Compound; Symmetry; Theory; Lightness (L*); CIELAB a*; b* coordinate in CIELAB colour space; CIE 1976 a,b chroma
monoclinic TiNb6Mo2; C2/m, no. 12; r²SCAN; 81; 1; 1; 1
hexagonal CaRh4Ga6; P-6m2, no. 187; r²SCAN; 81; 1; 0.00; 1
orthorhombic Nb12Ge3As; Pmmm, no. 47; r²SCAN; 80; -1; 2; 2
rhombohedral Ir2Pd3; R-3m, no. 166; r²SCAN; 90; 0.00; 3; 3
cubic La7Zn; Fm-3m, no. 225; r²SCAN; 90; -1; -1; 1
NiTiS2; Pnma; r²SCAN; 72; 2; 0.00; 2
Y2RuSi; P21/m; r²SCAN; 77; 2; -2; 3
tetragonal Mg3Ag2Al; P4/mmm, no. 123; r²SCAN; 94; 0.00; 2; 2
orthorhombic NdOs2B2; Fddd, no. 70; r²SCAN; 77; -3; 8; 8
hexagonal ThPtAl; P-62m, no. 189; r²SCAN; 79; 0.00; 5; 5
La2Rh3PdSn4; P-4m2; r²SCAN; 74; -4; 8; 9
orthorhombic Rh3IrAl4; Pmmm, no. 47; r²SCAN; 72; 2; 3; 3